Calculated properties

tetragonal GaLiCl4 in I-4, gap: HSE06, wavelength: 589, thickness: 500; r2SCAN+rVV10 with independent particles and HSE06's gap, at 589 nm; refractive index at 589 nm, if that lies below the direct gap: 1.69; birefringence at 589 nm, if that lies below the direct gap: 0.002
tetragonal LaTlSe4 in P4/n, gap: HSE06, wavelength: 589, thickness: 500; r2SCAN with independent particles and HSE06's gap, at 589 nm; refractive index at 589 nm, if that lies below the direct gap: 3.27; birefringence at 589 nm, if that lies below the direct gap: 0.445
orthorhombic ZrRb2S3 in Cmcm, gap: HSE06, wavelength: 589, thickness: 500; r2SCAN+rVV10 with independent particles and HSE06's gap, at 589 nm; refractive index at 589 nm, if that lies below the direct gap: 2.23; birefringence at 589 nm, if that lies below the direct gap: 0.254
monoclinic TiK4SiS6 in Cm, gap: HSE06, wavelength: 589, thickness: 500; r2SCAN with independent particles and HSE06's gap, at 589 nm; refractive index at 589 nm, if that lies below the direct gap: 2.04; birefringence at 589 nm, if that lies below the direct gap: 0.178
cubic Tl2SiF6 in Fm-3m, gap: HSE06, wavelength: 589, thickness: 500; r2SCAN with independent particles and HSE06's gap, at 589 nm; refractive index at 589 nm, if that lies below the direct gap: 1.66; birefringence at 589 nm, if that lies below the direct gap: 0.000
tetragonal GaCsO2 in I-42d, gap: HSE06, wavelength: 589, thickness: 500; r2SCAN with independent particles and HSE06's gap, at 589 nm; refractive index at 589 nm, if that lies below the direct gap: 1.81; birefringence at 589 nm, if that lies below the direct gap: 0.015
Ca2(O2)F2 in P-3m1, gap: HSE06, wavelength: 589, thickness: 500; r2SCAN with independent particles and HSE06's gap, at 589 nm; refractive index at 589 nm, if that lies below the direct gap: 1.58; birefringence at 589 nm, if that lies below the direct gap: 0.076
rhombohedral Rb3BN2 in R-3c, gap: HSE06, wavelength: 589, thickness: 500; r2SCAN with independent particles and HSE06's gap, at 589 nm; refractive index at 589 nm, if that lies below the direct gap: 1.90; birefringence at 589 nm, if that lies below the direct gap: 0.136